According to PBEsol, a (110) film of PdAsSe (about 9 Å thick, with Te for the outermost Se) has an electron work function of 4.79 eV.

According to LDA, the (001) facet of calcium molybdate (CaMoO4) (space group I41/a) (film 13.8 angstroms in thickness) has a CBM depth below vacuum of 4.33 eV.

According to r²SCAN+D3(BJ), a two-dimensional structure of Ge2CO2 (space group I-4m2) (2L) has a cleavage energy E_cl of 0.47 J m-2.

At the r2SCAN level, neutral Ge_S in ordered GeS0.25Te0.75 (space group Cm) (32-atom supercell) shows an average outward displacement of the defect's nearest neighbors of -0.086 angstrom and a maximum change in position of a host atom of 0.250 angstrom.

According to PBEsol, a (110)-oriented film of barium sulfide (BaS) (~11 Å thick, outermost Ba replaced by Sr) has an ionization energy of 4.14 eV.

According to PBEsol, neutral Ta_Mo in MoTaN2 (space group P-3m1) (vs. pure elements, 36 atoms/cell) has a defect formation enthalpy ΔH_f of -1.21 eV.

At the PET-OMAD-S (machine-learned potential) level, Ge3C (space group R3m) shows an E_form of 0.51 eV/atom.

At the PBE level, the (11-20) facet of SnZnPAs (space group R3m) (film 6.2 angstroms in thickness) shows an electron work function of 5.11 eV.

At the PBE+D3(BJ) level, In_Si (site 2 of 2) in Si3CO8 (space group C2) (1/12 substitution) shows a net spin magnetisation per cell of 1 μB and a largest local spin magnetic moment μ_spin of 0.267 μB.

According to PBE+D3(BJ), neutral V_Sb (site 2 of 3) in BiSb3Te6 (space group Cm) (30-atom supercell) (remark: doubtful) has a net spin magnetisation per cell of 0.343 μB and a largest local spin magnetic moment μ_spin of 0.025 μB.

According to r2SCAN, NiPd2Co (space group Pmm2) has a DOS near E_F (about ±0.4 eV) of 0.879 states/eV per atom, a spin polarization near the Fermi level of -70.78 % and a largest local spin magnetic moment μ_spin of 2.192 μB.

At the r²SCAN+rVV10 level, AlSc3Ga4O12 (space group P1) shows an E_form of -2.89 eV/atom.

At the optB88-vdW level, the (100) facet of ordered In0.8Ga0.2Sb (space group I-4m2) (film 4.6 angstroms in thickness) shows an ionization energy of 4.94 eV.

At the PET-MAD-S 1.6 (machine-learned potential) level, neutral V_P in tin triphosphide (SnP3) (space group R-3m) (supercell size: 32 atoms, chemical potential limit: P-rich) shows a defect formation enthalpy ΔH_f of 1.34 eV.

At the PBE+D3 level, Bi_Te in vulcanite copper monotelluride (space group Pmmn) (doped with 25% bismuth) shows a DOS near E_F (about ±0.4 eV) of 0.379 states/eV per atom.

At the PBE level, the (11-20) surface of MgIn2N2 (space group R-3m) (10.0 Å film) shows a mean nearest-neighbour distance of 2.172 angstrom, a film thickness (nucleus to nucleus) of 8.698 angstrom and a shortest nearest-neighbor distance of 2.099 angstrom.

According to rev-vdW-DF2, AgCuAs2Te2 (space group Pmn21) (remark: doubtful: it includes the strain energy of another functional's geometry) has an E_form of 0.04 eV/atom.

At the HSE06@PBE level, the (010) facet of AlIn2P3 (space group Imm2) (film 6.1 angstroms in thickness) shows a CBM depth below vacuum of 4.42 eV.

According to PET-OMat-S (machine-learned potential), the (11-20) surface of SiC (space group P63/mmc) (5.7 Å film) has a surface formation energy of 1.12 J m-2. Measurements on SiC (hexagonal, P63mc) find a mean surface energy of 3 J/m².

At the PBEsol level, a two-dimensional structure of germanium monosulfide (GeS) shows a cell length a of 3.748 angstrom, a lattice parameter b of 3.987 angstrom and a thickness excluding van der Waals radii of 2.405 angstrom.

At the PBEsol level, GaInNAs (space group P3m1) shows a lowest zone-center optical phonon frequency (negative if imaginary) of 67.62 cm⁻¹.

According to SevenNet-l3i5 (machine-learned potential), neutral V_O in α-tellurium dioxide (space group P41212) (supercell size: 24 atoms, chemical potential limit: Te-rich) has a defect formation enthalpy ΔH_f of 0.97 eV.

At the HSE06@PBE level, neutral V_Si in Ge2SiN4 (space group I-42d) (28-atom supercell) shows a theoretical largest energy gap near the Fermi level of 1.545 eV, a theoretical electronic gap between occupied and empty levels of 1.331 eV, a net spin magnetisation per cell of 4 μB and a largest local spin magnetic moment μ_spin of 0.266 μB.

At the LDA level, a (10-10)-oriented film of CrPtSb2 (~7 Å thick, outermost Sb replaced by P) shows a DOS near E_F (about ±0.2 eV) of 0.652 states/eV per atom, a spin polarization near the Fermi level of 19.69 % and a largest local spin magnetic moment μ_spin of 2.844 μB.

According to r²SCAN+D3(BJ)-ATM, Sb_Sn (site 3 of 3) in Sn3HfS8 (space group Cm) (1/6 substitution) (remark: doubtful: it includes the strain energy of another functional's geometry) has a substitutional energy of 1.14 eV.

At the PBEsol level, NbGa3 (space group I4/mmm) shows a theoretical energy gap of 0.00 eV.

According to PBEsol, the (11-20) facet of Si3GeSn2 (space group P3m1) (H-terminated 4.1 Å slab) has a CBM depth below vacuum of 3.03 eV.

According to HSE06@PBE, the (001) surface of rock-salt MgS (space group Fm-3m) (12.9 Å film) has a theoretical direct band gap of 4.235 eV.

According to PBE, a two-dimensional structure of ordered Hf0.5Zr0.5S2 (space group C2/m) (2L) has an ionization energy of 6.35 eV.

According to PBEsol, a neutral Pd vacancy in LiPd (space group P-6m2) (36-atom cell) has a DOS near E_F (about ±0.4 eV) of 0.326 states/eV per atom.

According to PBE, the (0001) facet of TaGeSi (space group P3212) (film 11.1 angstroms in thickness) has an electron work function of 4.23 eV.

At the r2SCAN level, the (101) surface of L10 NiPt (space group P4/mmm) (8.7 Å film) (remark: doubtful: it includes the strain energy of another functional's geometry) shows a surface formation energy of 1.77 J m-2.